PBE0-D3(BJ)/SMD//B3LYP-D4 run on the aqueous cleavage of the Zr-O bond of Zr(OH)3-OSi(OH)3 (a cluster model of a silicate of Zr) by HF with H3O⁺, 3 further explicit waters, etchant at 1 mol/L, its parts already together, a path on which the metal first binds the new group (remark: this method missed its lab check; the change with temperature is unreliable; the metal has fewer neighbors than in many solids, so may react far more easily than its film; the metal may hold too few waters; ωB97M-V's barriers on metals are below measured ones; forms with a further bridge, which can be much lower, were left out) finished: log10 of the per-bond transition state theory rate in s⁻¹ at 80 °C with 1 M preformed etchant complex = 3.9
HSE06 hybrid DFT run on Zn on Si's site near the interface of pseudomorphic Si0.75Ge0.25 on Si(001), in Si0.75Ge0.25, 2.0 Å from interface 1, bonded to 4 Si atoms (remark: one site in one model; this method missed its lab check) finished: A_iso(29Si) of the atom with the highest spin population, q = -1 = -100.5 MHz
LC-ωPBE-D3(BJ)/SMD//B3LYP-D4 run on aqueous-phase Hf–O bond breaking by H3PO4 in the Hf(OH)3-OY(OH)2(H2O) cluster modelling doped or mixed-composition HfO2, 3 additional explicit H₂O, etchant at 1 mol L⁻¹, path starting with binding of the new group at the metal center (remark: this method missed its lab check; includes the metal's uptake of water; the metal may hold too few waters; forms with a further bridge, which can be much lower, were left out) finished: reactant-complex free energy at 25 °C, referenced to the free reactants = -159.9 kJ mol⁻¹, free energy of the Hf–O bond-forming transition state TS1 relative to the isolated reactants at 25 °C = -130.8 kJ mol⁻¹, free-energy difference at 25 °C (first intermediate, with the bond intact and a non-water entering group attached to the metal, minus separated reactants) = -192.4 kJ mol⁻¹, relative free energy of the bond-intact second intermediate bearing a new non-aqua ligand on the metal (25 °C, sum of isolated reactants set to zero) = -166.2 kJ mol⁻¹, Gibbs free energy of TS3 (Hf-O bond cleavage) relative to the separated reactants at 25 °C = -152.3 kJ mol⁻¹, Gibbs free energy of the product complex relative to the separated reactants at 25 °C = -162.1 kJ mol⁻¹
RPBE//rev-vdW-DF2 run on reaction WH2Cp2(g) + 1/4 CH3CH(CH3)OH(g) → W(s) + 7/2 CH3CCH(g) + 1/4 CO(g) (remark: this method missed its lab check, putting depositions too far uphill) finished: ΔE_elec of reaction = 3.92 eV, thermodynamic driving force as ΔG of reaction at 200 °C, each gas at 1 bar = 1.38 eV, thermodynamic driving force as ΔG of reaction at 300 °C, each gas at 1 bar = 0.88 eV, thermodynamic driving force as ΔG of reaction at 400 °C, each gas at 1 bar = 0.39 eV
r2SCAN meta-GGA run on SiC (P63mc), substitutional Ta on the Si site at the C core of the basal 90° Shockley partial dislocation, 4H polytype, Burgers vector 1/3⟨1-100⟩, line along ⟨11-20⟩, glide plane (0001), core structure: glide set, with the double-period reconstruction, one defect per 12.3 Å of line (remark: not checked against measurements; an electronic state is unsure) finished: charge transition level ε(+1/-1) at the dislocation core, relative to the bulk VBM = 1.10 eV, bulk defect level (+1/0) above Ev = 2.18 eV
r2SCAN meta-GGA run on SnO2 (P42/mnm), rutile-type structure, in tension along [110], other stresses relaxed (remark: past the first instability in r2SCAN) finished: ρv² of the slowest elastic wave at 10% elongation = 31.1 GPa, ρv² of the slowest elastic wave at 12.5% elongation = 29.7 GPa
HSE06 hybrid DFT run on monoclinic HfO2 (P21/c), niobium-scandium pair (Nb_{Hf}–Sc_{Hf}), charge -1, spin 1/2, about C1 symmetry, nucleus: Hf with 7 O at 2.05 to 2.25 Å, 3.4 Å from the atom with the most spin (remark: hardly checked against measurements for such a metal; the isotropic part lacks core polarization) finished: ¹⁷⁷Hf principal hyperfine coupling constant (smallest in magnitude) = 4.76 MHz, principal component of A(¹⁷⁷Hf) with the second-largest magnitude = 5.49 MHz, ¹⁷⁷Hf HFC principal value Aii (greatest in magnitude) = 6.69 MHz
r2SCAN with a full core hole run on a-InZnO (In:Zn = 2:1), O atom (neighbours Zn at 1.91 Å (which has 4 O), Zn at 2.01 Å (4 O), In at 2.30 Å (6 O)), quenched sample no. 5, free of defects, convolved with a 1 eV broadening function, energies calibrated on the observed peak of ZnO (remark: such values missed their lab check; a learned potential made the glass) finished: O K-edge onset energy (σ = 0.25 Mb) = 531.22 eV, O K-edge XAS centroid (528–548 eV) = 537.92 eV, 1st peak energy in O K-XANES (of 3 peaks) = 533.8 eV, photon energy of O K-edge absorption peak 2 of 3 = 536.5 eV, O K-edge absorption peak energy (3rd of 3 peaks) = 543.6 eV
RPBE//rev-vdW-DF2 run on SiH2I2* → SiHI2* + H* step on Co/Si-terminated CoSi(100) carrying 3.2 preadsorbed N,N'-dimethylacetamidinate (Me-amd) ligands per nm², 1.56 nm² cell, Me-amd: N,N'-dimethylacetamidinate (remark: it may split as it lands; the layer has a lower arrangement that the search missed; the barrier may be too low, as DFT didn't follow the whole path; the reactant is unbound in this method, so this means little) finished: forward activation barrier from the adsorbed reactant = 2.13 eV
r2SCAN molecular dynamics run on Si0.5Ge0.5(100)-(2×1), with one Cl on each dimer atom, recoil ejection of SiCl from the surface, kick along the outward normal to the group SiCl as a whole, which has 2 Si-Si and 1 Si-Ge bonds to the surface and whose Si lies 2.10 Å below the highest atom, 1.22 nm² cell at 0 K, one trajectory after a recoil of 8.721 eV finished: height gain of the SiCl after 120.33 fs = 3.51 Å, height gain of the SiCl after 151.7 fs = 4.04 Å
G0W0@ωB97X-D3(BJ)//ωB97X-D3(BJ) run on gaseous SiF2(NiPr2), name: (diisopropylamido)difluorosilicon (remark: not checked against measurements) finished: ionization energy of occupied level 19, counted from the highest, degenerate levels grouped = 16.3 eV, ionization energy of occupied level 20, counted from the highest, degenerate levels grouped = 16.3 eV, ionization energy of occupied level 21, counted from the highest, degenerate levels grouped = 17.0 eV, ionization energy of occupied level 22, counted from the highest, degenerate levels grouped = 17.1 eV, ionization energy of occupied level 23, counted from the highest, degenerate levels grouped = 18.3 eV, ionization energy of occupied level 24, counted from the highest, degenerate levels grouped = 19.4 eV
HSE06 hybrid DFT run on alpha-Al2O3 (R-3c), N on O's site next to Y on Al's site, in its lowest form at each charge (remark: the supercell may bias an open shell's anisotropy; not checked against measurements) finished: dE_f/dε for biaxial strain in the (001) plane, tension positive, q = 0 = -477 meV/%, rate of change of the formation energy with uniaxial-stress tensile strain along [100], q = 0, lowest value over orientations = -173 meV/%, dE_f/dε for uniaxial stress ∥ [100] (ε > 0 in tension, q = 0, max. over orientations) = -162 meV/%
RPBE on rescaled r2SCAN geometries run on ScAl (Pm-3m) (remark: not checked against measurements) finished: bulk ballistic conductance per unit area along [011] at 300 K = 0.388 ×10¹⁵ S/m²
PW6B95-D3(BJ)//ωB97X-D3(BJ) run on gas-phase ligand-exchange product complex for Co(acac)2 + SiH2I2 → Co(acac)I + SiH2IOC(CH3)(CHC(CH3)(O)), quartet; acac: acetylacetonate (remark: not checked against measurements) finished: H − H(separated reactants) at 298 K = -90.2 kJ mol⁻¹
rev-vdW-DF2//r2SCAN+rVV10 run on F adsorbed on clean HfN(100), coverage 4.9 nm⁻², reaction F(g) → F(surface), A = 0.81 nm² per surface cell (remark: not checked against measurements; r2SCAN+rVV10's magnetism here may be an artefact) finished: ΔEr averaged over coverage from 0 to this value = -6.28 eV
RPBE//rev-vdW-DF2 run on SiH3CH3(a) → SiH2CH3(a) + H(a) on Si-terminated NbSi2(10-12) predosed to a coverage of 16.3 F atoms/nm², lateral cell area: 1.53 nm² (remark: the layer has a lower arrangement that the search missed; the surface itself rearranges; the layer rearranges into a higher form than its reference, and a lower one may exist; may include a further rebuilding of the surface) finished: apparent activation barrier, referenced to the gas-phase reactant = 2.37 eV
r2SCAN meta-GGA run on a-InGaO (In:Ga = 2:1), In atom (bonded to 6 O; 2.58 Å from the defect) at interstitial H (charge -1; as a hydroxyl; nearest metals Ga at 2.4 Å, In at 2.5 Å, In at 2.6 Å, In at 2.6 Å and In at 2.9 Å) (remark: such values missed their lab check, which had only other elements; a learned potential made the glass; it may ionize in a larger cell; metals trap two of the electrons, and in HSE06 such forms are almost never as stable as charge +1) finished: C_Q (e²qQ/h) of ¹¹⁵In = 129 MHz, asymmetry parameter η of the electric field gradient tensor = 0.56
r2SCAN-D4//ωB97X-D3(BJ) run on intermediate in the insertion NiCl2(g) + SiF2(g) → Ni(SiClF2)Cl(g), triplet, both the breaking and the forming bonds present (remark: not checked against measurements) finished: H − H(separated reactants) at 298 K = -126.1 kJ mol⁻¹
DFT (PBEsol) run on vacancy-compensated Ca-doped Pca2₁ Hf0.5Zr0.5O2, Ca on 6.25% of cation sites and vacancies on 3.12% of O sites, (111) film, -2% biaxial strain, Hf15Zr15Ca2O62 SQS cell, homogeneous polarization switching with polar and spacer layers interchanged (remark: not checked against measurements) finished: polarization reversal barrier = 59.4 meV per formula unit, relative energy of the reversed state (initial state = 0, dopants not redistributed) = 53.1 meV per formula unit, Ps along c (ΔP/2) = 49.2 μC cm⁻²
r2SCAN meta-GGA run on β-Si3N4 (P63/m), phosphorus-oxygen pair (P_{Si}–O_{i}), spin-polarized, total moment 0 μB at charge state +1 and 1 μB at charge state 0, not the lowest-energy structure but a metastable one at charge state 0 (remark: the pair isn't bound at some charges; the carrier changes its orbital on the way; such barriers missed their lab check, and real ones can be far lower) finished: Marcus electron-capture barrier, q = +1 = 0.00 eV, hole capture barrier Eb (classical, CCD, initial charge state q = 0) = 0.42 eV, Marcus-theory energy barrier to hole capture, initial charge 0 = 0.51 eV
HSE06-D3(BJ)//r2SCAN+rVV10 run on SiO2(101) (α-cristobalite) with a surface hydroxyl density of 4.9 nm⁻² in the form of single silanols, etch step (*O)3Si(OH) + HF(g) + NH3(g) → (*O)3SiF + H2O(g) + NH3(g) (HF replacing OH, with NH3 as the proton's relay), A = 1.63 nm² per surface cell (remark: r2SCAN+rVV10 missed its lab check on barriers; a higher saddle may lie on the way; the saddle covers only a later part of the step; the saddle covers only part of the step) finished: backward barrier from the adsorbed product state = 0.76 eV
PW6B95-D3(BJ)//ωB97X-D3(BJ) run on the gas-phase protolysis SiBr4 + HN(CH3)2 → SiBr3N(CH3)2 + HBr (remark: the same calculation in ωB97M-V missed its lab check on activation energies) finished: 298 K activation enthalpy for the singlet channel measured from the separated-reactant asymptote = 17.7 kJ mol⁻¹
rev-vdW-DF2 run on Pd substituting for one Si atom in the first atomic plane of the Si-terminated (021) surface of TiSi2 in the C49 structure, a<c<b cell choice (remark: this method missed its lab check on pure metals; the real surface would probably be partly covered by its own adatoms; metastable, as the impurity lies lower away from the site) finished: reaction energy ΔE for host + Pd(s) → Pd-substituted host + Si(s) = -0.05 eV, impurity segregation energy, E(this site) − E(same site type 5.4 Å deep) = -0.64 eV
r2SCAN+rVV10 run on tetragonal (P42/nmc) Hf0.25Zr0.75O2 with Y on 12.5% of the cation sites and compensating vacancies on 3.12% of the O sites, stress-free, one quasi-random Zr21Hf7Y4O62 cell (remark: this method missed its lab check; a more distorted form of the stress-free polar phase is lower) finished: total energy relative to the ferroelectric orthorhombic phase (Pca21) = -46.9 meV per formula unit